compound & symmetry & system & method & result \\
\hline
Sc2Ni2GeSi & P-6m2, hexagonal & in the Nd2Ni2GeSi lattice & mBEEF & density of states within about 0.2 eV of the Fermi level 0.959 states/eV per atom \\
Be2Pb2BiSb3 & C2 & - & rev-vdW-DF2 & density of states within about 0.2 eV of the Fermi level 0.160 states/eV per atom \\
MgScCuPt & P4mm, tetragonal & - & hybrid DFT (HSE06) & density of states within about 0.2 eV of the Fermi level 0.412 states/eV per atom \\
In2Al2N3Sb & Pm & +3% biaxial strain in the (100) plane & DFT (PBEsol) & density of states within about 0.2 eV of the Fermi level 0.189 states/eV per atom; energy relative to the unstrained cell 16.01 meV/atom; mean in-plane stress, positive in tension 4.932 GPa \\
Ge3Si2C & P3m1 & +0.8% biaxial strain in the (11-20) plane & r²SCAN+SOC & density of states within about 0.2 eV of the Fermi level 0.061 states/eV per atom; energy relative to the unstrained cell 1.566 meV/atom; mean in-plane stress, positive in tension 1.704 GPa \\
InGa2 & I4/mmm, tetragonal & - & optB86b-vdW & density of states within about 0.2 eV of the Fermi level 0.377 states/eV per atom; mean Fermi velocity 11.44 10⁵ m/s \\
LaSc2Ga3 & P4/mmm, tetragonal & +0.8% isotropic strain within the (001) plane & HISS & density of states within about 0.2 eV of the Fermi level 0.366 states/eV per atom; energy relative to the unstrained cell 1.032 meV/atom; mean in-plane stress, positive in tension 0.900 GPa \\
Co2FePb & Fm-3m, cubic & - & hybrid DFT (HSE06) & density of states within about 0.2 eV of the Fermi level 0.384 states/eV per atom; spin polarisation near the Fermi level -42.52 %; shear modulus (Hill average) 56.02 GPa; Young's modulus (Hill average) 139.9 GPa; elastic constant C11 151.0 GPa; elastic constant C12 63.52 GPa \\